DFT results

ThCr$_{2}$Si$_{2}$ [No. 139], nonmagnetic calculation by r²SCAN -> formation energy -0.25 eV per atom
MgSnAsP [No. 24], $\mathrm{Fe_{i}}$ by the study of a defect (r2SCAN+rVV10, against HSE06's band edges) -> defect's formation energy in mid-gap, under the growth that favours it 2.78 eV, interstitial's formation energy in mid-gap, from its element 1.67 eV